Calculated properties

formula, symmetry, method, remark, result
Ti-Zn-Ga compound Ti2Zn3Ga3, Pmmm, r2SCAN, -, optical reflectivity R at 450 nm 48 %; optical reflectivity R at 550 nm 52 %; optical reflectivity R at 633 nm 50 %; optical reflectivity R at 650 nm 50 %
PbAgBrCl2, P2_1/m, r2SCAN+rVV10, -, Bader volume averaged over Ag sites 21.2 Å3; Bader volume averaged over Pb sites 23.5 Å3; Bader volume averaged over Br sites 31.0 Å3; Bader volume averaged over Cl sites 28.2 Å3
Ni5GaP2, Immm, r2SCAN, -, Fermi-level density of states 0.55 per eV per atom
Ce2SmY3N6, C2/m, r2SCAN, -, minimum yttrium–nitrogen bond distance d_min 2.45 Å; minimum cerium–nitrogen bond distance d_min 2.50 Å; minimum samarium–nitrogen bond distance d_min 2.52 Å
Co-Ni-Cu compound CoNiCu, P4/nmm, r2SCAN, -, shear modulus G 85.8 GPa; E 225 GPa; ν 0.31; mass per unit volume 9.23 g/cm3; K 200 GPa; AU 1.2
Mg-Pd-Al compound Mg2Pd3Al5, Cmc2_1, r2SCAN, -, C_abs/V of a small sphere in water (400–700 nm) 16 μm²/μm³; C_abs/V of a small sphere in water (700–1350 nm) 3.8 μm²/μm³
strontium indium plutonium oxide SrInPuO6, P-31c, r2SCAN, -, magnitude of the spin contribution to the plutonium magnetic moment in the presence of SOC 1.10 Bohr magnetons; total ms (with SOC) 0.97 μB per formula unit
cobalt gallium chloride CoGa2Cl8, C2/c, r2SCAN+U+rVV10, -, mean Bader charge on cobalt atoms 1.28 e; mean Bader charge on gallium atoms 1.65 e; mean Bader charge on chlorine atoms -0.57 e
cesium uranium selenide CsUSe2, R-3m, r2SCAN+rVV10, -, plasma frequency 0.74 eV; root-mean-square Fermi velocity 2.77 ×10⁵ m/s; resistivity–mean free path product (ρλ) 284 ×10⁻¹⁶ Ω m²; minimum unscreened plasma frequency 0.32 eV; maximum plasma energy ħω_p 0.88 eV; electrical resistivity times electron mean free path (ρ·λ) for transport along the best axis 202 ×10⁻¹⁶ Ω m²
Pt-Ag compound Pt2Ag5, C2/m, r2SCAN, -, E_f 0.0 eV atom⁻¹
hafnium titanium selenide HfTi2Se6, P-31m, r2SCAN+rVV10, -, imaginary dielectric function ε2 (interband only) at 0.5 eV 2.1; imaginary dielectric function ε2 (interband only) at 0.75 eV 11; imaginary dielectric function ε2 (interband only) at 1 eV 12; imaginary dielectric function ε2 (interband only) at 1.25 eV 12; imaginary dielectric function ε2 (interband only) at 1.5 eV 19; imaginary dielectric function ε2 (interband only) at 2 eV 14
barium erbium copper oxide BaEr2CuO5, Pnma, r2SCAN+U, 4f levels left out, E_hull 0.0 meV atom⁻¹; mass per unit volume 8.52 g/cm3; net non-4f magnetic moment 0.00 μB per formula unit
CaLaON, Pmma, HSE06, -, computed minimum vertical gap between the valence and conduction bands 2.36 eV; computed band gap in the presence of spin-orbit coupling 2.31 eV
ScPoAt, Pmmn, r2SCAN+rVV10, -, Sc 3d orbital occupancy per atom 1.7; normalized first moment of the occupied Sc 3d projected density of states about the VBM -2.40 eV; Po 6p orbital occupancy per atom 4.6; normalized first moment of the occupied Po 6p projected density of states about the VBM -2.41 eV; At 6p orbital occupancy per atom 5.3; normalized first moment of the occupied At 6p projected density of states about the VBM -2.68 eV
CoGeAs, P2_1/c, r2SCAN, -, bulk modulus B 130 GPa
potassium magnesium phosphide KMgP, P4/nmm, r2SCAN shifted to the HSE06 gap, -, computed absorption onset relative to the band gap 0.08 eV; lowest photon energy with direct absorption coefficient α_dir ≥ 10 μm⁻¹ 3.41 eV; direct optical absorption coefficient α at λ = 589 nm 0.00 per μm; ideal solar cell efficiency for a 0.5 μm thick absorber with direct absorption only 10.2 %
SrRbI2Br, P4/mmm, r2SCAN+rVV10, -, minimum strontium–bromine bond distance d_min 2.92 Å; minimum strontium–iodine bond distance d_min 3.19 Å; minimum rubidium–iodine bond distance d_min 4.33 Å
cesium potassium silver oxide CsK2AgO, P4/mmm, r2SCAN+rVV10, -, E_f -0.6 eV atom⁻¹
Rb2Cu2Mo3O12, C2/c, r2SCAN+U, -, mean Bader charge on rubidium atoms 0.91 e; mean Bader charge on copper atoms 1.30 e; mean Bader charge on molybdenum atoms 2.74 e; mean Bader charge on oxygen atoms -1.05 e
Mo-Co-Ir compound Mo2Co3Ir3, Pm, r2SCAN, -, "relative change in magnetic moment per unit volumetric strain, (dM/M)/(dV/V) 2.36; K 279 GPa"
zirconium sulfide Zr2S, P6_3/mmc, r2SCAN, "metallic, and in good metals electrons carry most of the heat", Wiedemann–Franz estimate of κe at room temperature 14 W/m-K; B/G 1.85; longitudinal acoustic velocity 6.08 km s⁻¹; shear wave velocity 3.41 km s⁻¹; vm 3.79 km s⁻¹; θD 413 K; κ_min 0.96 W/m-K
tantalum nickel carbide Ta3NiC, Cmcm, r2SCAN, -, Fermi-level density of states 0.71 per eV per atom
MnPtO4, P21/c, r2SCAN+U, -, Mn 3d orbital occupancy per atom 4.8; normalized first moment of the occupied Mn 3d projected density of states about the VBM -4.90 eV; Pt 5d orbital occupancy per atom 7.5; normalized first moment of the occupied Pt 5d projected density of states about the VBM -4.34 eV; O 2p orbital occupancy per atom 4.9; normalized first moment of the occupied O 2p projected density of states about the VBM -4.30 eV
Sr4AuGa, P4/mmm, r2SCAN+rVV10, -, V/N 36 Å³/atom
CuZnF6, P-31c, r2SCAN, -, Bader volume averaged over Cu sites 6.5 Å3; Bader volume averaged over Zn sites 7.8 Å3; Bader volume averaged over F sites 12.5 Å3
Ti8V2Fe, C2/m, r2SCAN, -, mean Bader charge on titanium atoms 0.54 e; mean Bader charge on vanadium atoms -0.98 e; mean Bader charge on iron atoms -2.37 e
La-Pd-Ag-In compound LaPdAg2In4, R-3m, r2SCAN, -, (ρλ)_max (worst transport axis) 26.6 ×10⁻¹⁶ Ω m²
CaLaSn, I4/mmm, r2SCAN, -, Ca-3d N(EF) per eV per Ca atom 0.066; La-5d N(EF) per eV per La atom 0.49; La-4f N(EF) per eV per La atom 0.026; Sn-5s N(EF) per eV per Sn atom 0.003; Sn-5p N(EF) per eV per Sn atom 0.15
C13H19NO3, P2_1, r2SCAN+rVV10, -, electron band mass 2.10 m_e
strontium cadmium chloride Sr2CdCl6, P2_1/c, r2SCAN+rVV10, -, E_f -2.4 eV atom⁻¹
Y-Mg-Zn compound Y6Mg23Zn, Fm-3m, r2SCAN, -, mean Bader charge on yttrium atoms 1.36 e; mean Bader charge on magnesium atoms -0.26 e; mean Bader charge on zinc atoms -2.23 e
VMnPtGa, F-43m, r2SCAN, -, Fermi-level density of states 0.33 per eV per atom